crystal, space group, system, theory, remark, result
CrRh₂Sn, I4/mmm, "In replacing Sn (In_Sn), 1/8 substitution", PBEsol+DMFT, -, largest lasting moment of a d shell in the paramagnet 3.310 μB; largest instantaneous moment of a d shell 3.589 μB
V₃Mo₂(112̄0) surface, R3̄m, 8.5 Å thin film, MS-B86bl, -, work function 4.52 eV
Pd₃ZnIn₂, P4/mmm, -, HSE06, -, density of states within about 0.4 eV of the Fermi level 0.297 states/eV per atom
WMo3Se6Te2, P-6m2, -, HSE06+D3(BJ), -, calculated widest gap near the Fermi level 0.972 eV; calculated gap between filled and empty levels 0.972 eV
Fe₄CoGe₂, R3̄m, "neutral missing Ge atom (v_Ge), 28-atom host supercell", SOGGA11, doubtful, net spin moment of the cell 35.51 μB
PdAu₃In, Cmcm, -, r²SCAN, -, energy of formation -0.25 eV/atom
KCrOsO₆(112̄0) surface, P312, 10.2 Å thin film, r²SCAN, not the ground state, largest spin moment on one atom 1.966 μB
CdMg₄O₅, I4̄, -, HSE06, -, calculated band gap 4.00 eV
NaCuC₂(110) surface, P4/mmm, 15.8 Å thin film, HSE06, -, calculated smallest direct gap 2.421 eV
Cd₅S₄Se(100) surface, I4̄, 18.6 Å thin film, HSE06, -, mean distance to the nearest neighbour 2.493 Å; distance between the film's outermost nuclei 18.41 Å; shortest distance between two atoms 2.329 Å
NiAs-type AlAs, -, -, PBEsol, -, density of states within about 0.4 eV of the Fermi level 0.238 states/eV per atom
Ti₄RuPd, P4/mmm, -, PBEsol, -, volume 15.1 Å³/atom
BaAs3, C2/m, -, r²SCAN, -, mean distance from As to its 2 nearest neighbours 2.461 Å
Nb₉Mo₇, Pm3̄m, "vanadium replacing Nb (next to 7 Mo and 1 Nb), 1/18 substitution", r²SCAN, -, substitution energy 0.25 eV
Mg₂SnGeN₄, Pmn2₁, "In replacing Sn (In_Sn), 1/4 substitution", WC, -, net spin moment of the cell 0.990 μB; largest spin moment on one atom 0.164 μB
Y₂SnC(112̄0) surface, R3̄m, 7.2 Å thin film, r²SCAN, -, mean distance to the nearest neighbour 2.514 Å; distance between the film's outermost nuclei 5.308 Å; shortest distance between two atoms 2.279 Å
Rh4Pt5, I4/mmm, "(110) surface, 11.6 Å film", r2SCAN+D3(BJ)-ATM, -, density of states within about 0.2 eV of the Fermi level 1.805 states/eV per atom
ZnIn₂Se₄, P4̄2m, "neutral missing Zn atom (v_Zn), 28-atom cell, μ_i = μ_i(pure element)", SevenNet-0 (machine-learned potential), -, defect formation energy 2.65 eV
Pt₂CuZn, I4/mmm, "neutral missing Pt atom (v_Pt), 32-atom host supercell", r²SCAN, -, mean outward shift of the defect site's first shell of neighbours -0.053 Å; largest shift of a host atom 0.070 Å
VPtGa, I4mm, -, r²SCAN, -, density of states within about 0.4 eV of the Fermi level 0.741 states/eV per atom
CuBiO₂, C2/m, -, HSE06, -, lattice constant a 11.54 Å; lattice constant b 3.587 Å; lattice constant c 6.920 Å; density 7.156 g/cm³; mean distance to the nearest neighbour 1.893 Å; β of the conventional cell 99.45 °
TiAgIn, C2/m, -, r²SCAN, -, net moment 0.36 μB/atom
ScFeC₂(100) surface, P4/nmm, 5.0 Å thin film, HSE06, -, density of states within about 0.2 eV of the Fermi level 0.301 states/eV per atom; spin polarisation near the Fermi level -3.92 %; largest spin moment on one atom 3.076 μB
KLiCu₂Br₄, I222, -, LDA, -, hole mass (harmonic mean over directions) 1.311 m_e